formula & system & theory & remark & result \\
\hline
F/a-Al$_{2}$O$_{3}$ at 7.2 F atoms nm⁻² & F atom (bonded to Al of the surface) of intact adsorbed ClF3, coverage 0.90 × 10¹⁴ cm⁻² & r²SCAN+rVV10 & one small patch, and a learned potential made the glass; the surface is metastable, as it has a lower form; partly dissociated, with a bond stretched by over 18%; a bond of the surface opens & distance from adsorbate F to the bonded surface Al atom 1.78 Å; vertical offset Δz from the highest non-H atom of the pre-adsorption surface 0.1 Å \\
NiAl(110) (clean surface) & F atom (bonded to Al of the surface; one of 2 alike) of reacted ClF3 (split into Cl (on Al and Ni) and 3 × F (on Al)), coverage 1.08 × 10¹⁴ cm⁻² & r²SCAN+rVV10 & other products may be lower & distance from adsorbate F to the bonded surface Al atom 1.68 Å; vertical offset Δz from the highest non-H atom of the pre-adsorption surface 1.9 Å \\
RuAl(110) (clean surface) & F atom (bonded to Al and Ru of the surface; one of 2 alike) of reacted CF3 (split into CF (on Ru) and 2 × F (on Al and Ru)), coverage 1.00 × 10¹⁴ cm⁻² & r²SCAN+rVV10 & other products may be lower & distance from adsorbate F to the bonded surface Al atom 1.77 Å; distance from adsorbate F to the bonded surface Ru atom 2.38 Å; vertical offset Δz from the highest non-H atom of the pre-adsorption surface 1.4 Å \\
AlN(0001), with NH2 on three in four of the top Al atoms and NH3 on the rest & F atom (bonded to Al of the surface; accepting 2 H bonds from N) of reacted HF (split into F (on Al) and H (on N)), coverage 1.00 per nm² & r²SCAN+rVV10 & the slab has an unscreened polarization field; other products may be lower & distance from adsorbate F to the bonded surface Al atom 1.72 Å; minimum H···A hydrogen-bond distance with this atom as acceptor A and N as donor 2.15 Å; vertical offset Δz from the highest non-H atom of the pre-adsorption surface -0.2 Å \\